IrRh2Co4 (C2/m), (100) surface, 8.5 Å film by DFT-LDA -> computed electronic band gap 0.00 eV
Sr3Mg2Cu2As4 (#164) by HSE -> formation energy -1.02 eV per atom
Hf7ZrSi8 (#8) by PET-MAD-S 1.6 (machine-learned potential) -> formation energy -0.88 eV per atom
In2Ga5Sb7 (#8) by r²SCAN+SOC -> formation energy -0.22 eV per atom
Ga3AlSb4 (Amm2), Te substituting for Sb (next to 4 Ga), 1 in 16 by SevenNet-0 (machine-learned potential) -> substitutional energy -0.33 eV
BaSrPdAg (#216), (110) surface, 8.1 Å thick by PET-OMAD-S (machine-learned potential) -> E_surf 0.45 J m⁻²
Sc2CuAl (#123), point defect Zr(Sc), doped with 6.25% zirconium by GGA-PBEsol -> D(E) averaged from about 0.4 eV below to about 0.4 eV above EF 0.734 states/eV per atom
Zr6Ru5Pd (Immm), (001) surface, 20.7 Å film by GGA-PBEsol -> vacuum work function 4.17 eV